DFT-PBEsol gives a (100)-oriented surface of orthorhombic Y$_{5}$SbBi$_{4}$ (Immm) (4.4 Å thick film) a CBM depth below vacuum of 3.79 eV. DFT-PBEsol predicts that a (010)-oriented surface of monoclinic Cs$_{4}$RhO$_{4}$ (C2/m) (9.9 Å thick film) has a CBM depth below vacuum of 3.22 eV. BEEF-vdW predicts that a (001)-oriented surface of monoclinic Tl$_{2}$HgBr$_{4}$ (C2/m) (22.2 Å thick film) has a CBM depth below vacuum of 3.88 eV. HSE03 predicts that a (11$\bar{2}$0)-oriented surface of rhombohedral InGa$_{2}$BAs$_{4}$ (R3m) (3.9 Å thick film) has a CBM depth below vacuum of 3.53 eV. DFT-PBEsol gives the (11-20) surface of SrCaNCl (R3m) (11.2 Å film) a CBM depth below vacuum of 1.56 eV. DFT-HSE06 gives a (001)-oriented surface of monoclinic Cs$_{2}$HfCl$_{4}$Br$_{2}$ (C2/m) (12.2 Å thick film) a CBM depth below vacuum of 2.19 eV. DFT-PBEsol predicts that a (010)-oriented surface of monoclinic Ba$_{2}$BiSbO$_{6}$ (9.0 Å thick film) has a CBM depth below vacuum of 4.11 eV. DFT (LDA) gives the (11-20) surface of LiNbO3-type MgTiO3 (R3c) (5.1 Å film) a CBM depth below vacuum of 3.61 eV. r2SCAN+rVV10 predicts that the (001) surface of FeNb2O6 (C2/m) (6.0 Å film) has a CBM depth below vacuum of 2.72 eV. SCAN+rVV10 gives the (11-20) surface of NaIrS2 (P-3m1) (9.1 Å film) a CBM depth below vacuum of 4.19 eV. DFT-HSE06 predicts that a (110)-oriented surface of cubic BaMgGe (P2$_{1}$3) (5.1 Å thick film) has a CBM depth below vacuum of 1.93 eV. HISS+SOC gives a (11$\bar{2}$0)-oriented surface of rhombohedral Cs$_{3}$GaF$_{6}$ (R$\bar{3}$) (10.1 Å thick film) (remark: doubtful: the cells may differ in a second way, such as a distortion that only some of them made, so their differences needn't come from the stated change) a CBM depth below vacuum of 1.29 eV. WC gives the (010) surface of SnSeTe (Pnma) (8.0 Å film) a CBM depth below vacuum of 4.36 eV. DFT-PBEsol predicts that the (010) surface of RbTlAu2I4 (I222) (12.8 Å film) has a CBM depth below vacuum of 3.26 eV. TASK gives a (010)-oriented surface of orthorhombic BeCd$_{2}$SeTe$_{2}$ (Imm2) (8.5 Å thick film) a CBM depth below vacuum of 2.81 eV. DFT-HSE06 predicts that a (010)-oriented surface of monoclinic AgCdInSe$_{3}$ (Cm) (8.5 Å thick film) has a CBM depth below vacuum of 4.16 eV.